First-principles data

Within r2SCAN, He at a vacancy trap on the Ru sublattice of ruthenium dioxide (space group P4$_{2}$/mnm, no. 136) (helium with 6 O in its first coordination shell) (remark: run without spin, though r2SCAN would give the crystal moments; rough, from a coarse k-mesh) is found to have a V$_{rel}$ of 3.1 Å^3. A Ga atom (bonded to 4 O; 2.84 Å from the defect) at an O vacancy (charge +2; the missing O was bonded to 3 Ga and 1 Zn; nearest metals Ga at 1.9 Å, Ga at 2.3 Å, Zn at 2.5 Å, Ga at 2.8 Å and Ga at 3.0 Å) in amorphous Ga-Zn oxide (Ga:Zn = 5:1) was studied in r2SCAN (remark: such values missed their lab check; a learned potential made the glass; includes a lasting rearrangement of the glass), where its ⁷¹Ga quadrupolar coupling constant C_Q equals 14.9 MHz and its electric field gradient asymmetry parameter equals 0.04. a missing O atom near the interface of noncrystalline SiO$_{2}$ with the β-Ga$_{2}$O$_{3}$($\bar{2}$01) surface (1.7 Å into the β-Ga2O3 from interface 1, total charge +2, reaction: H in the O vacancy + H on a nearby anion → the vacancy + H2) was studied in r2SCAN (remark: one path at one site in one model; not checked against measurements), where its backward barrier equals 0.63 eV. Within HSE06, an O atom (bonded to 2 Al at 1.82 to 1.83 Å and 1 Ga at 1.95 Å; 2.5 Å from the defect's centre; 1.0 Å into the amorphous Al2O3 from the interface at the Ga face (0001) of Al0.25Ga0.75N) at an O vacancy (charge +1; spin moment 1 μB; 3.0 Å into the amorphous Al2O3 from the interface at the Ga face (0001) of Al0.25Ga0.75N) in a stack of Al$_{2}$O$_{3}$/Al$_{0.25}$Ga$_{0.75}$N(0001) stack (remark: one small model of the interface; the glass has partly ordered) is found to have an IAO-derived net atomic charge q(O) in the ground state of -0.84 e. A Cl atom (bonded to W, and to Al of the surface; one of 4 alike) of intact adsorbed WCl5 on clean Al(111) (0.91 nm⁻² coverage) was studied in r2SCAN+rVV10 (remark: may be in another magnetic state), where its internuclear distance of the chlorine-tungsten bond equals 2.59 Å, its Cl–Al(surf) bond length equals 2.43 Å and its z − z(top heavy atom of the adsorbate-free surface) equals 2.4 Å. The etch step (*Ge)(*Si)GeCl2 + Cl(g) → (*Ge)GeCl3 + *Si• (Cl• breaking the Ge-Si back bond, from the Ge side; once the site has reacted with 1 Cl2) on Si$_{0.5}$Ge$_{0.5}$(100)-(2×1) with its dimer atoms each bearing one Cl (at a site where one Ge atom starts bonded to Cl at 2.18, Cl at 2.27, Si at 2.44, Ge at 2.53 Å, 1.22 nm² cell) was studied in transition-state theory on HSE06-D3(BJ)//r2SCAN+rVV10 with a CCSD(T) cluster correction (remark: this method missed its lab check on barriers; includes the strain of a crowded layer; one random arrangement of the alloy; semilocal DFT tends to lower or remove radicals' barriers; the path was followed in a higher electronic state; the saddle may be that of another motion), where its log10 of the surface reaction rate constant in s⁻¹ at 25 °C, from the adsorbed state equals 10.3. Within PBEsol ΔSCF on HSE06 geometries, a Si atom (bonded to 4 O at 1.57 to 1.65 Å; 3.5 Å from the defect's centre; 0.9 Å into the amorphous SiO2 from the interface) at an O vacancy with 2 Al in place of Hf and Zr beside it (charge 0; 1.1 Å into the orthorhombic Hf0.5Zr0.5O2 from the interface) in a stack of orthorhombic Hf0.5Zr0.5O2(100) on amorphous SiO2 (remark: atoms' shifts narrowly missed their lab check; one small model of the interface; the alloy is an ordered stand-in; the frozen core made Si's shifts 12% too large in test molecules) is found to have a Si 2p core-level shift with respect to the mean binding energy in the interior of a-SiO$_{2}$ without the defect of 0.09 eV, a silicon 2p chemical shift excluding final-state screening, referred to the average photoemission line inside the amorphous SiO$_{2}$ film without the defect of 0.47 eV and a final-state shift ΔE$_{FS}$(Si 2p) vs. the mean line inside a-SiO$_{2}$ without the defect of -0.38 eV. Zr-O bond breaking by OH⁻(aq) in ZrO$_{2}$ modeled as a Zr(OH)$_{3}$-OZr(OH)$_{3}$ cluster (hydrolysis in 1 M etchant with 3 extra explicit solvent waters) was studied in LC-ωPBE-D3(BJ)/SMD//B3LYP-D4 (remark: this method missed its lab check; the change with temperature is unreliable; the metal has fewer neighbors than in many solids, so may react far more easily than its film; the metal may hold too few waters; ωB97M-V's barriers on metals are below measured ones; forms with a further bridge, which can be much lower, were left out), where its log10 of the pseudo-first-order Eyring rate constant per bond in s⁻¹ at 80 °C and 1 mol/L etchant equals 5.6. Within B2GP-PLYP-D3(BJ)//ωB97X-D3(BJ), the gas-phase ion-pair formation e⁻ + Pt(MeCp)HMe2 → Pt(MeCp)HMe⁺ + CH3⁻ + e⁻ (remark: not checked against measurements) is found to have a 0 K thermochemical threshold energy of 9.19 eV. Vacancy-assisted tin migration in zirconium diboride (space group P6/mmm, no. 191) (substituting for Zr, as a complex with a vacant Zr site) was studied in r2SCAN (remark: this method missed its lab check; may not be converged with the cell's size), where its diffusion activation energy at constant vacancy concentration equals 4.55 eV. Within HSE06 on r2SCAN geometries, an O atom (bonded to 1 In and 2 Zn; 1.56 Å from the defect) at interstitial H (charge -1; as a hydroxyl; nearest metals Zn at 2.2 Å, In at 2.4 Å, Zn at 2.4 Å, Zn at 2.7 Å and Zn at 3.0 Å) in amorphous In-Ga-Zn oxide (In:Ga:Zn = 1:1:2) (remark: such values missed their lab check; a learned potential made the glass; it may ionize in a larger cell; metals trap two of the electrons, and in HSE06 such forms are almost never as stable as charge +1) is found to have a ¹⁷O quadrupole coupling C_Q (eQV_zz/h) of 3.21 MHz. Within HSE06, substitutional zirconium on the aluminum site neighboring substitutional magnesium on the aluminum site in α-alumina (charge -1, spin 1/2, about C1 symmetry, nucleus: O with 3 Al at 1.82 to 1.94 Å and 1 Zr at 2.09 Å, 2.09 Å from the atom with the most spin) is found to have a ¹⁷O principal hyperfine coupling constant (smallest in magnitude) of 6.39 MHz, an intermediate-magnitude principal value of the ¹⁷O hyperfine tensor of 6.75 MHz, a ¹⁷O principal hyperfine coupling constant (largest in magnitude) of -8.86 MHz and a core contribution to the ¹⁷O Fermi contact term of 2.59 MHz. Within HSE06 on r2SCAN+rVV10 geometries, a bilayer of SnSSe (S-Sn-Se from the bottom) in AbC BaC stacking (stacking order: bottom → top, anions: uppercase) (remark: not checked against measurements) is found to have a computed electronic band gap of 1.46 eV. Within HSE06 ΔSCF on r2SCAN geometries, substitutional sulfur on the oxygen site neighboring substitutional carbon on the oxygen site in monoclinic gallium oxide (charge 0, on the O site with 3 Ga at 1.84 to 1.94 Å, atom: Ga with 5 O at 1.95 to 2.26 Å and 1 C at 1.98 Å, 2.0 Å from the defect) (remark: such values missed their lab check, which had only other elements) is found to have a Ga 2p binding energy shift with respect to the corresponding site in the pristine bulk of -0.39 eV and a Ga 2p core-level binding energy shift relative to the average over Ga sites in the perfect crystal of -0.43 eV. Within LC-ωPBE-D3(BJ)/SMD//B3LYP-D4, the wet-etch step in which aqueous OH⁻ cleaves Si(OH)$_{3}$-F at the Si-F bond (etchant 1 mol dm⁻³, 1 additional explicit solvent water, associative mechanism) (remark: this method missed its lab check; with so few waters the barrier may be far off) is found to have a maximum Gibbs energy rise from the reactants or any minimum to a later transition state at 25 °C of 47.5 kJ mol⁻¹ and a log10 of the pseudo-first-order Eyring rate constant per bond in s⁻¹ at 25 °C and 1 mol/L etchant of 4.5. Within harmonic transition-state theory on RPBE//rev-vdW-DF2, the reaction Al(CH3)2Cl* → Al(CH3)Cl* + CH3* on Al-terminated γ-TiAl(110) precovered with 17.5 Al per nm² (slab cell with a surface area of 1.37 nm²) (remark: the barrier may be too high, as the path starts above the reactants' lowest state; may be too fast, as any rise to the separated fragments isn't counted) is found to have a log10 of the probability of reaction per surface impingement from the gas at 300 °C of -7.9. Within r2SCAN, an extra Co atom in amorphous silicon oxycarbide with 9% C and no H (charge 0, mean over cells' lowest sites) (remark: this method missed its lab check; the glass is a bond-switching model) is found to have a distance from Co to its nearest neighbor of 1.97 Å. Within LAK on r2SCAN geometries, an O atom (bonded to 1 Ga and 3 Zn at 1.95 to 2.03 Å) in amorphous Ga-Zn oxide (Ga:Zn = 1:5) (defect-free, quenched sample 3) (remark: such values missed their lab check; a learned potential made the glass) is found to have a ¹⁷O quadrupole coupling C_Q (eQV_zz/h) of 1.95 MHz. The magnesium–vacancy pair in cubic diamond (carbon) (total spin moment of 1 μB in the +1 charge state and 0 μB in the 0 charge state) was studied in r2SCAN (remark: the spin is unsure; may be a broken-symmetry spin state; such barriers missed their lab check, and real ones can be far lower), where its classical h⁺ capture barrier (CCD curve crossing, q$_{initial}$ = 0) equals 0.00 eV and its Marcus barrier for valence-band hole capture by the 0 charge state equals 0.00 eV. Within r2SCAN, substitutional bismuth on the gallium site in zinc blende gallium arsenide (space group F$\bar{4}$3m, no. 216) (charge +2, atom: Ga with 4 As at 2.44 to 2.48 Å, 4.1 Å from the defect) is found to have a ground-state Bader charge of Ga of 0.66 e and a Ga Bader charge variation ΔQ with respect to the perfect lattice of -0.01 e. Within r2SCAN, an O atom (bonded to 1 In and 2 Ga; 2.56 Å from the defect) at an O vacancy (charge 0; the missing O was bonded to 2 In and 2 Ga; nearest metals Ga at 1.7 Å, In at 2.3 Å, Ga at 2.4 Å, In at 2.5 Å and Ga at 3.5 Å) in a-InGaO (In:Ga = 3:1) (remark: such values missed their lab check; a learned potential made the glass; the structure isn't a minimum in HSE06; it may ionize in a larger cell; the sign means little, as η is near 1) is found to have a ¹⁷O quadrupole coupling C_Q (eQV_zz/h) of -4.84 MHz and an electric field gradient asymmetry parameter of 0.97. Within HSE06, a Si dangling bond (backed by two Si and one Ge) with N in place of the Si near the interface of SiO2 on Si0.75Ge0.25(110) strained to Si (depth in Si$_{0.75}$Ge$_{0.25}$ = 0.9 Å, relative to interface 2) (remark: one site in one model) is found to have a M$_{tot}$ (spin) for charge state 0 of 0.00 μ_B, a d(N–Si), shortest bond of the N atom, q = 0 of 1.795 Å and a Q(N) from IAO analysis, charge state 0 of -0.98 e. a freestanding (101)-oriented HfO$_{2}$ thin film 8 cation layers thick, cut from the ferroelectric orthorhombic Pca2_1 phase (polar along c, each face carrying 1 NH in place of 1 O per 36 Å²) was studied in HSE06 on r2SCAN+rVV10 geometries (remark: not checked against measurements; includes the effect of the field from its faces' net charge; the bare film is only metastable; it may have no barrier to the lower form; only metastable), where its E$_{sub}$ per O replaced by NH (referenced to the clean slab, NH$_{3}$ consumed, H$_{2}$O formed, negative if favored) equals 0.876 eV. An H atom (neighbours Ga at 1.61 Å (which has 3 O), In at 2.33 Å (4 O); nearest O at 2.37 and 2.56 Å) at an O vacancy with one H 2.8 Å away (charge 0; as H on metal; the missing O was bonded to 1 In and 2 Ga; the metals nearest to the vacant site are Ga at 2.1 Å, In at 2.2 Å, Ga at 2.6 Å, In at 2.8 Å and Ga at 3.2 Å) in a-InGaO (In:Ga = 1:5) was studied in r2SCAN (remark: a learned potential made the glass; this form is never the stable one in HSE06), where its local s spin magnetization inside the PAW sphere equals 0.007 electrons. Within PBEsol + harmonic transition-state theory on rescaled r2SCAN geometries and vibrations, C migration by the interstitial mechanism in Re (space group P63/mmc) (in the fastest direction, within the (001) plane) (remark: the same calculation in r2SCAN missed its lab check on diffusivities) is found to have a log₁₀ D (D in m²/s) at 100 °C of -40.8, a log₁₀ D (D in m²/s) at 400 °C of -25.2, a log₁₀ D (D in m²/s) at 800 °C of -17.9, an activation energy for diffusion from the Arrhenius slope at 400 °C of 2.60 eV and a log₁₀ of the diffusivity prefactor in m²/s at 400 °C of -5.7. Within optB88-vdW//rev-vdW-DF2, the surface reaction CH$_{2}$C(O)CHCC_ads → CHC(O)CHCC_ads + H_ads on single-crystal Rh(100) (remark: not checked against measurements) is found to have a ΔE$_{r}$ (each adsorbed species calculated separately) of 0.43 eV. Within rev-vdW-DF2, Mo((CH3)3CN)2Cl2 adsorbed on Mo(110) precovered with 5.7 CH3 per nm² (slab cell with a surface area of 1.75 nm²) (remark: this method missed its lab check on clean surfaces; a ligand has nearly left the adsorbed molecule; an adsorbed state may be short-lived; it may split as it lands) is found to have a shift in adsorption energy vs. the clean surface (positive if weaker) of 3.07 eV. Within r2SCAN+rVV10 with PBEsol's Born charges and ε∞, the perovskite phase of RbNbO$_{3}$ (stress-free, space group Amm2, pseudocubic axes a ≤ b ≤ c, single domain at 0 K and fixed strain) (remark: this method missed its lab check; the perovskite cell is probably only metastable; the soft mode is very sensitive to the pseudopotentials; the cell is polar, so this may be a frozen ferroelectric's response; one mode may be slightly unstable) is found to have an a-axis relative permittivity between −1 and +1 MV/cm of 172, a field-induced polarization along a at 1 MV/cm of 15.13 μC/cm2 and a stored energy density at 1 MV/cm along a of 4.37 J/cm³. Within r2SCAN, a Zn atom (bonded to 4 O; 3.59 Å from the defect) (the lower in shift of 2 such) at an O vacancy (charge +2; the missing O was bonded to 1 In and 3 Zn; nearest metals Zn at 2.4 Å, Zn at 2.5 Å, Zn at 2.7 Å, Zn at 3.1 Å and In at 3.1 Å) in a-InZnO (In:Zn = 1:5) (remark: not checked against measurements; a learned potential made the glass; includes a lasting rearrangement of the glass; without the cell's charged background, about 0.2 eV higher per unit of positive charge; with the core hole its sign may differ) is found to have an initial-state Zn 1s core-level binding energy shift relative to the Zn average in the defect-free film of 0.28 eV and a defect-induced initial-state shift in the Zn 1s binding energy of the same atom of 0.17 eV. Within r2SCAN molecular dynamics, the recoil ejection of OSiF3 from the surface of α-cristobalite SiO2(101) with 4.9 F per nm², then modified (O replaced by 2 F: 3.7 per nm²) (kick along the outward normal to the group OSiF3 as a whole, which has 1 O-Si bond to the surface and whose O lies 2.54 Å below the highest atom, 1.63 nm² cell at 0 K, one trajectory after a recoil of 13.1 eV) is found to have a surface-normal KE of OSiF$_{3}$ at 11.96 fs of 10.96 eV, a surface-normal KE of OSiF$_{3}$ at 22.94 fs of 8.33 eV, a surface-normal KE of OSiF$_{3}$ at 37.41 fs of 5.30 eV, a surface-normal KE of OSiF$_{3}$ at 53.76 fs of 2.88 eV, a surface-normal KE of OSiF$_{3}$ at 80.18 fs of 1.71 eV and a surface-normal KE of OSiF$_{3}$ at 106.7 fs of 1.65 eV. Within PBEsol on HSE06 geometries, substitutional manganese on the magnesium site in magnesium oxide (space group Fm$\bar{3}$m, no. 225) (charge 0, spin 5/2, about Oh symmetry, nucleus: Mn with 6 O at 2.16 Å, part of the defect and with the most spin) (remark: not checked against measurements) is found to have an e²Qq/h (⁵⁵Mn) of 0.00 MHz. Within PBEsol on r2SCAN geometries, one impact of a neutral 25 eV Ar atom on (100)-oriented silicon with 13.5 × 10¹⁴ chlorine atoms/cm² added to its bare p(2×2) asymmetric-dimer surface (impacting along the normal, in-plane distances 1.76 Å from Cl (2.7 Å below the top) and 1.50 Å from Si (7.7 Å below the top), at 0 K, when the force on the projectile peaks) (remark: not checked against measurements; one trajectory, not a mean) is found to have a relative potential energy (reference: substrate at rest, projectile far from the surface) of 12.26 eV.